HSE06 hybrid DFT predicts that the La_Si point defect near the Si4O5N2/Si(001) interface (interface 2, depth 1.5 Å into a-Si4O5N2, CN(N) = 1, CN(O) = 3) (remark: one site in one model; one charge is only metastable; this method missed its lab check; includes rebonding) has an E − E_v of Si for the vertical +1 → 0 transition of 0.19 eV, a Franck-Condon relaxation energy in charge state 0 after the vertical transition from +1 of 0.47 eV and an offset ΔQ of the potential energy minima in the configuration coordinate diagram, +1/0 of 10.4 amu^½ Å. HSE06 hybrid DFT predicts that H interstitial near the HfO2–Si(001) interface (0.1 Å into the amorphous HfO2 from interface 2, the lower (001) face of Si against HfO2, bonded to 1 O at charge +1, bonded to 1 H at charge -1) (remark: one site in one model; one charge is only metastable; its rebonding leaves an atom further out short of a bond; its depth differs with its charge; this method missed its lab check; includes rebonding) has an E − E_v of Si for the vertical 0 → +1 transition of -0.07 eV, a Franck-Condon relaxation energy in charge state +1 after the vertical transition from 0 of 1.59 eV and an offset ΔQ of the potential energy minima in the configuration coordinate diagram, +1/0 of 10.5 amu^½ Å. HSE06 hybrid DFT gives an O vacancy near an interface of the Hf0.5Zr0.5O2/SiO2/Si(001) stack (3.6 Å into the amorphous Hf0.5Zr0.5O2 from interface 2, the first interface of SiO2 with Hf0.5Zr0.5O2, at a site bonded to 1 Hf + 3 Zr) (remark: one site in one model; a metastable level; a nearby site is lower; a lower state of another sort isn't counted; this method missed its lab check; includes rebonding) an E − E_v of Si for the vertical +1 → 0 transition of 1.52 eV, a Franck-Condon relaxation energy in charge state 0 after the vertical transition from +1 of 0.84 eV and an offset ΔQ of the potential energy minima in the configuration coordinate diagram, +1/0 of 6.0 amu^½ Å. HSE06 hybrid DFT gives H interstitial near the HfSiO4–Si(001) interface (0.1 Å into the amorphous HfSiO4 from interface 2, the lower (001) face of Si against HfSiO4, bonded to 2 Si at charge +1, bonded to 1 Si at charge -1) (remark: one site in one model; a metastable level; this method missed its lab check; includes rebonding) an E − E_v of Si for the vertical 0 → +1 transition of -0.08 eV, a Franck-Condon relaxation energy in charge state +1 after the vertical transition from 0 of 0.86 eV and an offset ΔQ of the potential energy minima in the configuration coordinate diagram, +1/0 of 4.5 amu^½ Å.